First-principles data

Formula & Case & Theory & Remark & E$_{a}$ relative to separately adsorbed reactants [eV] \\
\hline
Langmuir–Hinshelwood step IrCl(CO)$_{3}$* + O* → IrCl(CO)$_{2}$* + CO$_{2}$* on the (111) surface of Ir precovered with 7.8 O per nm² & simulation cell of 1.03 nm² in the surface plane & optB88-vdW//rev-vdW-DF2 & the same calculation in rev-vdW-DF2 missed its lab check on clean surfaces' barriers; the barrier may be too high, as the path starts above the reactants' lowest state; the layer rearranges into a higher form than its reference, and a lower one may exist; the barrier may be too low, as DFT didn't follow the whole path; a lower path may have been missed; DFT didn't follow the whole path & 1.11 \\